Compound & Symmetry & Functional & Result \\
\hline
Sn₅ZrPbF₁₆ & Cc, monoclinic & r2SCAN+rVV10 & magnetization M 0.00 μB per atom \\
CdSb2Se4 & R-3m & r2SCAN+rVV10 & formation energy from the elements -0.39 eV/atom \\